DFT results

According to HSE06+D3(BJ), Hf₂S₃Se (space group #6) has a theoretical band gap of 1.56 eV. At the DFT-PBEsol level, CrLi₂NaO₄ (space group #121) (under an applied pressure of 10 GPa) shows a D(E) averaged from about 0.2 eV below to about 0.2 eV above E_F of 0.478 states/eV per atom, a spin polarization P close to the Fermi level of 100 % and a max. atomic spin moment m_s of 0.903 μB.